| compound | symmetry | experimental value | functional | result |
|---|---|---|---|---|
| C₁₄H₁₄Br₂N₆O | P1̄ | - | r²SCAN+rVV10 | electron density-of-states effective mass 7.5 mₑ; effective density of states in the conduction band at 300 K 5.2e+20 cm^-3; energy separation to the next conduction band 0.02 eV; valence-band hole effective mass 12 mₑ; valence-band density-of-states effective mass 9.0 mₑ; effective DOS N_v (T = 300 K) 6.8e+20 cm^-3 |
| C₁₁H₂₂N₂S₄ | P2₁ | - | r²SCAN+rVV10 shifted to the HSE06 gap | E_onset (direct absorption, α = 1/μm) 4.16 eV; calculated E_onset − E_g 0.09 eV; E_onset (direct absorption, α = 10/μm) 4.61 eV; direct absorption coefficient at 589 nm 0.00 per μm; ideal PCE at 0.5 μm absorber thickness (direct transitions only) 0.0 % |
| ErSF | P4/nmm | density = 7.63 g/cm³ (tetragonal PbFCl type, X-ray density) | DFT (r2SCAN) | shear modulus of elasticity 65.9 GPa; E-modulus 167 GPa; Poisson ratio 0.27; ρ 7.74 g/cm^3; bulk modulus (K) 122 GPa; A^U 0.13 |
| UB₁₂ (uranium dodecaboride) | Fm3̄m | - | DFT (r2SCAN) | Drude plasma energy ħΩ_p 2.66 eV; root-mean-square Fermi velocity 3.01 ×10⁵ m/s; resistivity–mean free path product (ρλ) 22.2 ×10⁻¹⁶ Ω m² |
| Mg₂FeCuGa₄ | Amm2 | - | DFT (r2SCAN) | shear modulus of elasticity 36.5 GPa; E-modulus 95.4 GPa; Poisson ratio 0.31; ρ 5.79 g/cm^3; bulk modulus (K) 82.9 GPa; A^U 0.28 |
| Li₂SrPH | Cmcm | - | DFT (r2SCAN) | electron effective mass along a 0.64 mₑ; c-axis electron effective mass 0.80 mₑ; b-axis electron effective mass 1.6 mₑ |
| TaCuZnGa | Pmmm | - | DFT (r2SCAN) | density of states at the Fermi energy 0.31 per eV per atom |
| Ti₃PdN | Pm3̄m | - | DFT (r2SCAN) | electron occupation of the 3d subshell per titanium atom 2.7; occupied Ti 3d band center relative to the Fermi level -2.09 eV; electron occupation of the 4d subshell per palladium atom 9.2; occupied Pd 4d band center relative to the Fermi level -3.49 eV; electron occupation of the 2p subshell per nitrogen atom 4.2; occupied N 2p band center relative to the Fermi level -5.55 eV |